Simulation summary

compound; space group; system; theory; EA [eV]
orthorhombic Na2PdSe2; Cmc21; (100) surface, thickness t = 7.4 Å; SCAN+rVV10; 3.35